Simulation summary

formula  symmetry  method  remark  result
Ba3Ga3NbSi2O14  P321  HSE  -  calculated minimum direct band gap 5.31 eV
Zr2Y3N4  #164  the RPA on formation and cohesion (on r²SCAN's orbitals)  from hcp Zr  random-phase-approximation (RPA) formation energy -1.63 eV atom⁻¹